Relaxed structures from a DFT study of these cases:
- an O dangling bond (backed by one Ge) with added H near the interface of GeO2 on Ge(110)
- an O dangling bond (backed by one Ge) near the interface of GeO2 on Ge(110)

They can include metastable forms and reference structures, such as a clean host or a free molecule. Learned potentials proposed many of the starting structures, and made any amorphous part.

A periodic cell (Ge127H4O71), relaxed in r2SCAN:
202
Lattice="11.3532 0 0 0 12.0419 0 -0.2367 0.3268 27.2834" pbc="T T T"
Ge 2.771 2.108 0.686
Ge 8.462 6.125 0.727
Ge 1.332 0.134 0.845
Ge 2.614 6.171 0.766
Ge 2.654 10.077 0.793
Ge 8.395 10.121 0.784
Ge 7.078 0.124 0.902
Ge 8.646 1.956 0.941
Ge 7.244 3.983 0.863
Ge 1.319 4.076 0.879
Ge 1.182 8.139 1.032
Ge 7.055 8.112 1.023
Ge 4.246 2.119 2.7
Ge 4.231 6.104 2.714
Ge 5.582 0.07 2.819
Ge 5.71 4.099 2.807
Ge 9.868 6.104 2.808
Ge 4.163 10.101 2.8
Ge 9.812 10.142 2.823
Ge -0.012 0.046 2.905
Ge 9.992 2.087 2.942
Ge -0.017 4.125 2.93
Ge 5.626 8.116 2.977
Ge 11.22 8.14 3.035
Ge 7.014 0.089 4.826
Ge 2.815 2.101 4.752
Ge 2.836 6.103 4.791
Ge 8.459 6.102 4.844
Ge 1.416 0.067 4.879
Ge 8.459 2.09 4.857
Ge 1.413 4.113 4.893
Ge 7.041 4.101 4.866
Ge 1.39 8.099 4.929
Ge 2.809 10.101 4.851
Ge 8.443 10.14 4.853
Ge 7.047 8.113 4.959
Ge 5.624 0.096 6.836
Ge 4.201 2.097 6.803
Ge 4.226 6.112 6.84
Ge 9.892 10.119 6.842
Ge -0.039 0.088 6.863
Ge 9.895 2.095 6.853
Ge -0.036 4.106 6.877
Ge 5.632 4.099 6.866
Ge 9.887 6.102 6.863
Ge -0.046 8.105 6.905
Ge 4.227 10.111 6.854
Ge 5.646 8.11 6.962
Ge 2.773 2.098 8.818
Ge 2.781 10.114 8.838
Ge 7.074 12.132 8.81
Ge 8.491 2.1 8.859
Ge 1.369 4.117 8.889
Ge 7.064 4.098 8.865
Ge 2.8 6.112 8.853
Ge 8.491 6.103 8.902
Ge 1.366 8.101 8.9
Ge 8.482 10.114 8.859
Ge 1.363 12.125 8.875
Ge 7.07 8.1 8.965
Ge 4.212 2.089 10.804
Ge 5.626 4.096 10.846
Ge 4.243 10.105 10.799
Ge 5.633 12.126 10.774
Ge 9.909 2.127 10.866
Ge -0.031 4.128 10.911
Ge 4.214 6.097 10.875
Ge -0.027 8.11 10.921
Ge 9.897 10.1 10.863
Ge -0.059 12.127 10.886
Ge 9.862 6.115 10.963
Ge 5.641 8.102 10.984
Ge 7.135 12.135 12.686
Ge 2.798 2.06 12.812
Ge 8.463 2.124 12.835
Ge 2.9 10.144 12.816
Ge 1.381 4.075 12.925
Ge 6.946 4.093 12.902
Ge 2.815 6.099 12.902
Ge 1.459 8.134 12.889
Ge 8.484 10.091 12.858
Ge 1.409 12.084 12.851
Ge 8.373 6.11 12.977
Ge 6.989 8.151 13.085
Ge 5.883 0.231 14.723
Ge 4.206 2.008 14.815
Ge 9.857 1.96 14.842
Ge -0.031 8.081 14.829
Ge 9.884 10.042 14.849
Ge 4.354 10.367 14.8
Ge -0.069 12.018 14.805
Ge 11.201 4.014 14.873
Ge 5.449 4.126 14.903
Ge 9.907 6.087 14.907
Ge 4.159 6.237 14.983
Ge 5.516 8.271 15.184
O 7.143 0.259 15.978
O 3.103 10.661 16.024
O 6.766 3.945 16.098
H 8.996 10.014 16.092
O 3.08 1.605 16.154
O 0.852 4.106 16.351
O 3.023 6.228 16.36
O 0.81 8.143 16.405
O 0.755 11.935 16.394
O 9.063 6.348 16.471
Ge 8.454 1.187 16.683
Ge 2.453 12.115 16.727
O 6.138 8.259 16.873
Ge 2.036 7.314 17.302
O 5.564 10.964 17.628
O 11.172 1.943 17.76
Ge 6.915 3.675 17.815
O 9.266 12.052 17.75
Ge 0.261 3.607 17.917
O 7.971 2.311 17.953
Ge 9.135 5.826 18.135
O 2.94 8.57 18.105
Ge 6.056 9.396 18.22
H 4.913 11.354 18.231
O 2.841 12.107 18.437
O 10.267 4.555 18.468
O 7.569 5.126 18.53
O 5.414 3.202 18.581
O 1.307 6.353 18.566
Ge 10.45 0.735 18.809
O 7.68 9.352 18.874
O 1.568 3.618 19.06
O 9.453 7.16 19.228
O 0.188 11.534 19.37
O 3.846 5.318 19.459
Ge 2.104 5.181 19.603
O 5.068 9.132 19.649
Ge 3.359 8.872 19.777
Ge 1.859 11.695 19.838
Ge 4.805 3.97 20.025
Ge 8.234 8.149 20.007
O 9.921 1.661 20.179
O 6.902 7.102 20.423
O 2.441 10.183 20.468
O 3.147 7.595 20.928
O 3.674 3.099 21.009
O 6.185 4.359 21.011
O 1.976 0.859 21.085
O 1.51 5.397 21.225
O 7.546 0.703 21.318
O 8.761 8.957 21.475
O 4.705 0.519 21.605
Ge 9.021 1.577 21.647
Ge 6.689 5.897 21.641
Ge 3.359 1.605 21.838
Ge 1.966 6.891 21.991
O 8.687 3.211 22.087
O 0.54 7.877 22.18
O 6.273 10.393 22.208
Ge 6.246 12.145 22.314
O 5.337 6.489 22.591
O 8.093 5.736 22.681
Ge 7.705 9.535 22.765
O 10.035 0.969 22.927
O -0.001 10.516 22.989
O 2.879 1.881 23.494
Ge 8.628 4.256 23.465
O 2.678 6.464 23.527
Ge 0.232 8.898 23.557
O 8.535 10.755 23.671
Ge 10.104 11.49 23.741
O 7.208 8.268 23.837
O 6.383 0.777 23.925
Ge 5.733 7.358 24.041
O 10.201 4.521 24.18
O 4.563 3.892 24.342
O 10.13 8.373 24.415
O 4.43 8.418 24.566
O 7.442 3.75 24.654
O 1.565 8.745 24.711
Ge 3.063 3.083 24.758
O 1.755 4.255 24.82
Ge 2.038 7.06 25.027
H 3.983 12.277 24.977
O 0.195 2.136 25.16
Ge 5.944 4.458 25.243
Ge 0.071 3.891 25.258
O 6.104 6.194 25.278
Ge 5.451 12.198 25.294
O 10.497 11.627 25.426
O 0.443 6.382 25.481
O 5.987 10.532 25.577
Ge 10.435 7.451 25.878
Ge 4.757 9.367 26.013
O 3.236 2.29 26.315
Ge 10.857 1.039 26.355
O 9.064 6.535 26.412
O 3.085 6.757 26.388
O 3.375 10.279 26.564
O 5.926 0.998 26.744
O 9.328 1.831 26.756
H 9.035 10.409 26.824
O 5.729 4.053 26.919
O 11.104 4.233 26.959
O 5.403 8.299 27.21
O 10.921 8.541 27.156
